{"compound": "Au (gold)", "space_group": "Fm-3m", "system": "(001) face, 8.2 Å film", "method": "PBE+SOC", "density of states within about 0.2 eV of the Fermi energy [states/eV per atom]": 0.293}
{"compound": "Pt2Si", "space_group": "I4/mmm", "system": "(100) surface, 7.9 Å film", "method": "DFT (PBE)", "remark": "doubtful", "density of states within about 0.2 eV of the Fermi energy [states/eV per atom]": 0.545}
{"compound": "AlCTa2", "space_group": "R-3m", "system": "(11-20) face, 6.2 Å film", "method": "DFT (PBE)", "density of states within about 0.2 eV of the Fermi energy [states/eV per atom]": 0.506}
{"compound": "SeTeZr", "space_group": "P3m1", "method": "DFT (r2SCAN)", "density of states within about 0.2 eV of the Fermi energy [states/eV per atom]": 0.184, "mean magnitude of the group velocity on the Fermi surface [10⁵ m/s]": 3.994}